CrNiF6 in R-3, No. 148 | WC | magnetic moment 0.00 Bohr magnetons per atom
MgPd3 in Pmmn, No. 59, at 6 GPa | r2SCAN | distance from palladium to the furthest atom in its first coordination sphere 2.799 Å | (V − V0)/V0 -3.749 %
Cu2ZnSnSe2Te2 in C2, No. 5, +2.25% uniaxial strain along [001], other dimensions held | HSE06 | calculated energy gap 0.52 eV
Cd2SnGeP2Sb2 in C2, No. 5 | PET-OMat-S (machine-learned potential) | isotropic shear modulus μ (Hill approximation) 20.97 GPa | Hill-averaged Young's modulus 54.36 GPa | Poisson's ratio (Hill) 0.296 | speed of sound (longitudinal, polycrystalline) 3.765 km/s | shear sound speed (polycrystalline) 2.026 km/s | elastic-constant Debye temperature TD 218.4 K